DFT results

At the GFN1-xTB (tight binding) level, Al3P2As (space group Imm2) shows a ΘD (elastic) of 423.7 K.
According to DFT (LDA), orthorhombic CuGaCd (space group Pmmm) (remark: without LO-TO splitting) has a maximum zone-center phonon frequency (no LO-TO splitting) of 247 1/cm.
At the DFT-PBE level, tetragonal ScBSe3 (space group I-4m2) (+3% biaxial strain in the (001) plane, other dimensions held) shows a strain energy per atom of 21.98 meV per atom and a direction-averaged in-plane stress σip (positive for tension) of 5.591 GPa.
According to DFT-PBEsol, trigonal CdZnO2 (space group P3m1) has an energy relative to the Cm phase (form 1) of 15.96 meV per atom.
At the DFT-PBEsol level, tetragonal TiNbC2 (space group P4/mmm) (+3% biaxial strain in the (001) plane) shows an average DOS within approximately ±0.2 eV of the Fermi level of 0.340 states/eV per atom, a mean magnitude of the group velocity on the Fermi surface of 6.244 10⁵ m/s, a strain energy per atom of 36.99 meV per atom and a direction-averaged in-plane stress σip (positive for tension) of 17.68 GPa.
According to DFT-r2SCAN, trigonal TiSiC2 (space group P3m1) (-2% biaxial strain in the (0001) plane) has a theoretical Eg (direct) of 1.115 eV.
At the DFT-PBEsol level, tetragonal SiGe (space group I-4m2) shows an isotropic shear modulus μ (Hill approximation) of 55.45 GPa, a Young's modulus E in the Hill approximation of 135.7 GPa, a single-crystal elastic constant C11 of 163.9 GPa, a single-crystal elastic constant C12 of 28.00 GPa and a single-crystal elastic constant C13 of 53.89 GPa.
At the HSE03 level, a sheet of SnGePCl (+0.75% biaxial strain in its plane) shows a theoretical Eg (direct) of 1.629 eV.
According to PET-OMat-S (machine-learned potential), trigonal LaYO3 (space group P3m1) (at 5 GPa) (remark: without LO-TO splitting) has a maximum zone-center phonon frequency (no LO-TO splitting) of 496 1/cm.
According to PET-OMAD-S (machine-learned potential), hcp Fe (-3% uniaxial strain along [11-20]) has a strain energy per atom of 14.52 meV per atom and a uniaxial normal stress (compression negative) of -16.24 GPa.
At the rev-vdW-DF2 level, trigonal AlAsNP (space group P3m1) shows an atomic volume of 18.1 A^3/atom.
At the PBE+D3(BJ) level, trigonal Li2SnF6 (space group P-31m) shows a bulk modulus B0 of 63 GPa.